Mn₄Co₃Fe (P4/mmm, no. 123) by LDA → orbital magnetic moment μ_L of the most magnetic species 0.017 μ_B, polycrystalline Poisson's ratio ν (Hill average) 0.317, polycrystalline longitudinal sound velocity 6.660 km s⁻¹, polycrystalline shear wave velocity 3.447 km s⁻¹, Θ_D (elastic) 523.3 K
CoNi₂Pd (P4/mmm, no. 123) by BEEF-vdW → orbital magnetic moment μ_L of the most magnetic species 0.091 μ_B
MnAgCuAl (F4̄3m, no. 216), +2% biaxial strain in the (001) plane, other dimensions held by PBEsol → orbital magnetic moment μ_L of the most magnetic species 0.003 μ_B, total energy per atom referenced to zero strain 8.104 meV/atom, mean in-plane stress (negative in compression) 4.633 GPa
Mn₃Si (P6₃/mmc, no. 194), on the lattice of Mn3Ge by r²SCAN (remark: doubtful) → orbital magnetic moment μ_L of the most magnetic species 0.001 μ_B
L12 Fe3Ga (Pm-3m), -1.5% uniaxial strain along [111] by PBEsol → orbital magnetic moment μ_L of the most magnetic species 0.058 μ_B, total energy per atom referenced to zero strain 2.914 meV/atom, uniaxial stress (tension positive) -5.032 GPa
MnPt₃Ni₄ (P4/mmm, no. 123), +1% biaxial strain in the (001) plane by r²SCAN (remark: not the ground state; doubtful) → orbital magnetic moment μ_L of the most magnetic species 0.011 μ_B, total energy per atom referenced to zero strain 1.420 meV/atom, mean in-plane stress (negative in compression) 1.730 GPa
TaCo2Al (Fm-3m), +2% biaxial strain in the (110) plane by WC → orbital magnetic moment μ_L of the most magnetic species 0.058 μ_B, total energy per atom referenced to zero strain 12.32 meV/atom, mean in-plane stress (negative in compression) 7.524 GPa
MnFe₃PtCo (Pmm2, no. 25) by r²SCAN (remark: doubtful) → orbital magnetic moment μ_L of the most magnetic species 0.046 μ_B